Computed values

When Mn₄Ir₂Rh₄Pt₂Al₃Ga (Fmm2, orthorhombic) is calculated with N12 (remark: doubtful: it includes the strain energy of another functional's geometry), the mixing enthalpy with respect to P4̄m2 Mn₂IrRh₂PtAl₂ and P4̄m2 Mn₂IrRh₂PtGa₂ is -0.492 meV per atom.